DFT results

At the r2SCAN+rVV10 level, monoclinic BiRhRuO₆ (bismuth rhodium ruthenium oxide) [P2/c] shows a magnetization M of 0.0 μB/atom.
At the HSE level, orthorhombic Sr₅GeAs₂ [Pnma] shows a magnetization M of 0.0 μB/atom.
At the r²SCAN level, Zr3B4 [Immm] (remark: the magnetic order is undecided) shows a magnetization M of 0.0 μB/atom.
At the r²SCAN level, AlHfVO6 [P312] shows a magnetization M of 0.0 μB/atom.
According to r²SCAN, CaCdVO3Te [P21] (remark: the magnetic order is undecided) has a magnetization M of 0.1 μB/atom.
At the r2SCAN+U level, rhombohedral NiCr₃O₆ (nickel chromium oxide) [R3̄] shows a magnetization M of 0.0 μB/atom.
According to r²SCAN, monoclinic V₂O (vanadium oxide) [C2/m] has a magnetization M of 0.0 μB/atom.
At the r²SCAN level, tetragonal W₄MnSi₂ (tungsten manganese silicide) [I4/mcm] shows a magnetization M of 0.0 μB/atom.
At the r2SCAN+U+rVV10 level, Fe3(PO4)(OH)6·3H2O [Cmc21] shows a magnetization M of 0.2 μB/atom.
At the r²SCAN level, hexagonal MgMnB₄ (magnesium manganese boride) [P6/mmm] (remark: the magnetic order is undecided) shows a magnetization M of 0.0 μB/atom.
According to r²SCAN, orthorhombic CaI₂ (calcium iodide) [Pbcn] has a magnetization M of 0.0 μB/atom.
According to r²SCAN, tetragonal intermetallic Pd₂Au₃ [P4/mmm] has a magnetization M of 0.0 μB/atom.
According to r²SCAN, tetragonal CuAl₂PN₄ [I4̄2m] has a magnetization M of 0.0 μB/atom.
At the r²SCAN level, tetragonal LiSi₃BO₈ [P4̄] shows a magnetization M of 0.0 μB/atom.
At the r2SCAN+U+rVV10 level, monoclinic Ni₂ZrRuCl₁₂ (nickel zirconium ruthenium chloride) [P2/c] (remark: the magnetic order is undecided) shows a magnetization M of 0.1 μB/atom.
At the r2SCAN+U+rVV10 level, CoSbF6 [P-1] shows a magnetization M of 0.0 μB/atom.
At the r2SCAN+rVV10 level, trigonal InNbTe₃ (indium niobium telluride) [P3] (remark: the magnetic order is undecided) shows a magnetization M of 0.1 μB/atom.
At the r²SCAN level, AlCr2TiN4 [Imma] shows a magnetization M of 0.3 μB/atom.
According to r2SCAN+rVV10, triclinic AuWSe₃ (gold tungsten selenide) [P1̄] has a magnetization M of 0.0 μB/atom.
At the r²SCAN level, CaHg2O3 [C2] shows a magnetization M of 0.0 μB/atom.
At the r²SCAN level, MgMn2Pd3 [Pmmm] shows a magnetization M of 0.0 μB/atom.
According to r2SCAN+U, triclinic Ti₃SiO₆ [P1] has a magnetization M of 0.0 μB/atom.
According to r²SCAN, BaNi2Cu2Au2ZnSn2 [Imm2] has a magnetization M of 0.0 μB/atom.
At the r²SCAN level, hexagonal intermetallic LaHg₂ [P6/mmm] shows a magnetization M of 0.1 μB/atom.
At the HSE level, monoclinic Cu₁₀W₈O₂₉ (copper tungsten oxide) [C2/m] shows a magnetization M of 0.0 μB/atom.
According to r2SCAN+rVV10, Ga2SiS5 [C2/m] has a magnetization M of 0.0 μB/atom.
According to r²SCAN, orthorhombic LaGaO₂ (lanthanum gallium oxide) [Pnma] has a magnetization M of 0.0 μB/atom.
At the r²SCAN level, Rh2S3 [R-3c] shows a magnetization M of 0.0 μB/atom.
At the r²SCAN level, Fe6NiRh4Ga [P4/mmm] shows a magnetization M of 1.8 μB/atom.
According to r²SCAN, SrV3NSe4 [C2/m] has a magnetization M of 0.0 μB/atom.
According to r²SCAN, orthorhombic SrW₄Ge (strontium tungsten germanide) [Pmma] (remark: the magnetic order is undecided) has a magnetization M of 0.0 μB/atom.
At the r²SCAN level, tetragonal intermetallic Sr₂HfZn [P4/nmm] (remark: the magnetic order is undecided) shows a magnetization M of 0.0 μB/atom.